At the DFT (r2SCAN) level, orthorhombic KTe in Pbam shows a bulk modulus B of 16 GPa. At the DFT-PBEsol level, rhombohedral Cs4ZnSb2 in R-3m shows an elastic constant C13 of 5.31 GPa, an elastic constant C33 of 27.52 GPa, an elastic constant C44 of 2.77 GPa, a VRH Poisson's ratio of 0.316, a longitudinal acoustic velocity (polycrystalline average) of 2.098 km s⁻¹ and a shear sound speed (polycrystalline) of 1.087 km s⁻¹.